{"formula": "α-cristobalite SiO2(101) surface with 4.9 single silanol groups per nm²", "case": "surface O atom (bonded to Si, and to Sb of the adsorbate; 0.4 Å below the adsorbate-free surface's top heavy atom) beside the adsorbed product of the step O-H* + SbI3 → O-SbI2* + HI, adsorbate coverage of 0.61 per nm²", "xc": "r²SCAN ΔSCF on r²SCAN+rVV10 geometries", "remark": "its lab check passed, but had no case like this; the product may have lower forms; less sure, as electrons probably drifted into a level that the hole pulls down", "binding energy Eb of the oxygen 1s level with respect to the vacuum level of the surface without adsorbates (calibrated to one measured line) [eV]": 536.97, "binding energy offset of the oxygen 1s photoemission peak from the substrate's own peak [eV]": -1.00, "screening component of the substrate-referenced oxygen 1s binding-energy shift [eV]": -0.84}